{"compound": "orthorhombic MgGeN2", "space_group": "Pna21", "system": "As substituting for Mg, 12.5% As", "method": "r2SCAN+rVV10", "M_tot per cell [μB]": 1, "maximum spin magnetic moment on a single atom [μB]": 0.234}
{"compound": "tetragonal PdPt4Ru", "space_group": "P4/mmm", "method": "HSE", "average DOS within approximately ±0.2 eV of the Fermi level [states/eV per atom]": 0.960}
{"compound": "monoclinic In5P3S3", "space_group": "Pm", "system": "Pb_In defect (next to 1 P and 3 S), 1 of 15 replaced", "method": "PET-OMat-S (machine-learned potential)", "substitution energy E_sub [eV]": 1.3}
{"compound": "D019 Ir3Mo", "system": "Pt_Ir defect, 1 of 18 replaced", "method": "HISS", "average DOS within approximately ±0.4 eV of the Fermi level [states/eV per atom]": 0.463}